DFT results

At the PBE level, Sn2Ag3Ni3 (Pmm2, no. 25) (+0.8% [001] uniaxial strain) shows a lattice constant a of 4.441 Å, a lattice constant b of 5.671 Å, a lattice constant c of 5.162 Å, a density of 9.415 g/cm³, a mean distance to the nearest neighbour of 2.684 Å and a shortest distance from Ni to its first shell of neighbours of 2.627 Å.
Experiment gives ZnS (R3m) a = 3.822, c = 46.79 Å (SiC-type polytype, c = 46.79 A). Experiment gives ZnS (phase not stated) a density of 4.102 g/cm³. At the PBEsol level, 15R-zinc sulfide shows a lattice constant a of 3.783 Å, a lattice constant c of 46.43 Å, a density of 4.217 g/cm³, a mean distance to the nearest neighbour of 2.318 Å, a shortest distance from Zn to its first shell of neighbours of 2.317 Å and a longest distance from Zn to its first shell of neighbours of 2.322 Å.
According to PBE, copper scandium oxide (P4/mmm, no. 123) (at 12 gigapascals) has a lattice constant a of 3.807 Å, a lattice constant c of 2.771 Å, a density of 5.809 g/cm³, a mean distance to the nearest neighbour of 2.016 Å and a mean distance from the Sc site to its 8 nearest neighbours of 2.354 Å.
In experiments on TiSe2 (P-3m1), a = 3.536, c = 6.021 Å (1T, powder X-ray diffraction) and the density is 5.26 g/cm³ (hexagonal). According to PBE+D3(BJ), 1T-titanium diselenide has a lattice constant a of 3.482 Å, a lattice constant c of 5.856 Å, a density of 5.558 g/cm³, a mean distance to the nearest neighbour of 2.541 Å, a shortest distance from Ti to its first shell of neighbours of 2.541 Å and a longest distance from Ti to its first shell of neighbours of 2.541 Å.